DFT results

Within transition-state theory on rev-vdW-DF2//r2SCAN+rVV10, the etch step (*O)2Si(OH)2 + H2O(g) → (*O)Si(OH)3 + *OH (H2O breaking the Si-O back bond; once the site has reacted with 1 H2O) on amorphous SiO2 terminated with free OH groups at 1.4 per nm² (at the Si that starts bonded to O at 1.61, O at 1.62, O at 1.63 and O at 1.63 Å, whose 1.63 Å bond breaks, 1.45 nm² cell) (remark: r2SCAN+rVV10 missed its lab check on barriers; a higher saddle may lie on the way; one patch of a glass that a learned potential made; one site of one small amorphous model; the surface is metastable, as it has a lower form) is found to have a log₁₀[r(1 Torr, 25 °C)/s⁻¹] for reaction from the gas phase (r per free site) of -10.8, a log₁₀[r(1 Torr, 250 °C)/s⁻¹] for reaction from the gas phase (r per free site) of -5.6, a log₁₀[r(1 Torr, 600 °C)/s⁻¹] for reaction from the gas phase (r per free site) of -2.7, a log10 of the forward rate constant (s⁻¹) at 25 °C, starting from the adsorbed reactant of -9.4, a log10 of the forward rate constant (s⁻¹) at 250 °C, starting from the adsorbed reactant of -0.2 and a log10 of the forward rate constant (s⁻¹) at 600 °C, starting from the adsorbed reactant of 4.7.